First-principles data

formula; symmetry; case; theory; result
In3Al2P2As3; R3m; -; GFN1-xTB (tight binding); "isotropic shear modulus μ (Hill approximation) 19.16 GPa; modulus of elasticity (Hill average) 52.15 GPa; elastic stiffness c11 92.52 GPa; elastic stiffness c12 51.00 GPa; elastic stiffness c13 43.53 GPa; elastic stiffness c33 99.45 GPa"
Hg6SeSTe4; C222; -; PET-MAD-S 1.6+D3(BJ) (machine-learned potential); "isotropic shear modulus μ (Hill approximation) 11.66 GPa; modulus of elasticity (Hill average) 32.16 GPa; Poisson's ratio (Hill) 0.379; polycrystalline longitudinal sound velocity 2.764 km s⁻¹; aggregate shear-wave velocity VS 1.221 km s⁻¹; Debye temperature ΘD from the average sound velocity 128.8 K"
GaAlPSb; Pmm2; on the lattice of GaAlAsSb; MACE-MPA-0 (machine-learned potential); "isotropic shear modulus μ (Hill approximation) 30.79 GPa; modulus of elasticity (Hill average) 75.48 GPa"
Nb-Ru-Mo compound NbRuMo2; Fm-3m; -; PET-OMat-S (machine-learned potential); "isotropic shear modulus μ (Hill approximation) 81.83 GPa; modulus of elasticity (Hill average) 218.7 GPa; elastic stiffness c11 320.9 GPa; elastic stiffness c12 173.3 GPa; elastic stiffness c44 87.69 GPa; Poisson's ratio (Hill) 0.336"
ordered InP0.875Sb0.125; Cm; -; PET-OMat-S (machine-learned potential); "isotropic shear modulus μ (Hill approximation) 28.30 GPa; modulus of elasticity (Hill average) 72.14 GPa"
ruthenium cobalt nickel silicide RuCoNi2Si8; P2/m; -; PET-OMat-S (machine-learned potential); "isotropic shear modulus μ (Hill approximation) 39.62 GPa; modulus of elasticity (Hill average) 109.8 GPa; Poisson's ratio (Hill) 0.385; polycrystalline longitudinal sound velocity 6.470 km s⁻¹; aggregate shear-wave velocity VS 2.794 km s⁻¹; Debye temperature ΘD from the average sound velocity 392.9 K"
Zn4GeSiO8; I-4; -; DFT-PBE; "isotropic shear modulus μ (Hill approximation) 42.14 GPa; modulus of elasticity (Hill average) 113.5 GPa; elastic stiffness c11 156.3 GPa; elastic stiffness c12 107.2 GPa; elastic stiffness c13 104.6 GPa"
Fe-Co-Ni-Zn compound FeCo2Ni4Zn; Pmm2; -; MACE-MPA-0 (machine-learned potential); "isotropic shear modulus μ (Hill approximation) 82.58 GPa; modulus of elasticity (Hill average) 215.1 GPa; Poisson's ratio (Hill) 0.302; polycrystalline longitudinal sound velocity 5.800 km s⁻¹; aggregate shear-wave velocity VS 3.089 km s⁻¹; Debye temperature ΘD from the average sound velocity 457.0 K"